HSE06 gives the (010) facet of orthorhombic ordered GaAs₀.₅Sb₀.₅ [Pmn2₁] (16.7 Å film) a surface energy of 0.5 J/m^2.

HSE06 predicts that P at the N position (next to 5 Ta) in trigonal tantalum molybdenum nitride Ta₅MoN₆ [P31m] (1 in 18) has a substitution energy of 4.2 eV.

r2SCAN+SOC predicts that the (110) facet of tetragonal Mg₃HfAu₄ intermetallic [P4/mmm] (6.9 Å film) has a work function Φ of 4.0 eV.

r²SCAN gives the neutral Rb vacancy in monoclinic rubidium potassium gold antimonide RbKAuSb [P2₁/m] (32-atom cell, from the pure elements) an E_form of 1.5 eV.

r²SCAN gives the (100) surface of Cs2OsCl5Br [I4mm] (14.6 Å film) an average nearest-neighbor distance of 2.639 angstrom, a vertical distance between the film's topmost and bottommost nuclei of 14.30 angstrom and a minimum nearest-neighbour distance of 2.321 angstrom.

PBEsol predicts that a (110) slab of CdSiSb₂ (about 9 Å thick (on the ordered crystal's own axes), with Bi for the outermost Sb) has a conduction band minimum below the vacuum level of 4.2 eV.

HSE06 predicts that monoclinic ScHf₂Zn₉ intermetallic [C2/m] has a density of states N(E) averaged over approximately EF ± 0.4 eV of 0.490 states/eV per atom.

PBEsol gives tetragonal Y₅Cu₄Ga intermetallic [P4/mmm] a bulk modulus B of 77 GPa.

HSE06 predicts that the (10-10) facet of hexagonal NbCo intermetallic [P6₃/mmc] (8.6 Å film) has a density of states N(E) averaged over approximately EF ± 0.2 eV of 0.658 states/eV per atom.

r²SCAN predicts that the (010) facet of orthorhombic lithium strontium arsenide LiSrAs [Pnma] (4.5 Å film) has a VBM depth below vacuum of 3.1 eV.

LDA gives the (11-20) facet of trigonal ordered In₀.₇₅Al₀.₂₅As [P3m1] (8.4 Å film) (remark: doubtful: it includes the strain energy of another functional's geometry) a surface energy of 0.6 J/m^2.

r²SCAN gives Mo substituting for V (site 1 of 9) in V9Te8 [P1] (1 in 18) a substitution energy of 0.5 eV.

BEEF-vdW gives P substituting for C in HfNb2CN2 [I4mm] (1 in 5) a density of states N(E) averaged over approximately EF ± 0.4 eV of 0.296 states/eV per atom.

evGW0@r2SCAN gives Ni at the vanadium position in shcherbinaite (vanadia) (1 in 8) a calculated width of the largest electronic gap close to EF of 2.642 eV and a calculated E_gap (HOMO-LUMO) of 2.642 eV. Experimentally, undoped V2O5 (orthorhombic, Pmmn) has a band gap of 2.24 eV (semiconducting state, below transition temperature).

PBEsol gives monoclinic palladium platinum boride Pd₅PtB₄ [C2] a formation energy per atom of -0.2 eV/atom.

SevenNet-0 (machine-learned potential) predicts that Ni at the Au position in tetragonal Nb₂Ru₂Au intermetallic [P4/mbm] (1 in 6) has a substitution energy of 0.7 eV.

r²SCAN gives Sc2MoGa5 [I4mm] a volume of 17 Å³/atom.

WC gives the (001) facet of monoclinic IrSbP [P2₁/c] (8.6 Å film) a work function Φ of 4.7 eV.

HISS+SOC predicts that the (100) surface of In5AsSb4 [I-4] (15.2 Å film) has a VBM depth below vacuum of 4.6 eV.

r²SCAN predicts that the (11-20) facet of trigonal Ir₂RhCo₃ intermetallic [P3m1] (5.3 Å film) has a density of states N(E) averaged over approximately EF ± 0.2 eV of 1.014 states/eV per atom, a spin polarization P close to the Fermi level of -23.58 % and a largest local magnetic moment (spin contribution) of 2.158 μB.

HSE06 predicts that the (100) facet of monoclinic TiSiNbGe₃ [C2] (4.3 Å film) (remark: doubtful: it includes the strain energy of another functional's geometry) has a surface energy of 1.3 J/m^2.

r²SCAN predicts that the (101) facet of tetragonal Sc₃Zn₂In intermetallic [P4/mmm] (9.5 Å film) has an average nearest-neighbor distance of 2.856 angstrom, a vertical distance between the film's topmost and bottommost nuclei of 8.389 angstrom and a minimum nearest-neighbour distance of 2.742 angstrom.

PBEsol gives a neutral Sc-on-Mg antisite defect (next to 1 Mg, 3 Sc and 12 Zn) in trigonal Mg₃ScZn₈ intermetallic [P3m1] (36-atom cell) a density of states N(E) averaged over approximately EF ± 0.4 eV of 0.405 states/eV per atom.

r²SCAN predicts that rhombohedral Zn₇SeTe₆ [R3m] has a unit-cell parameter a of 4.282 angstrom and a cell length c of 73.31 angstrom.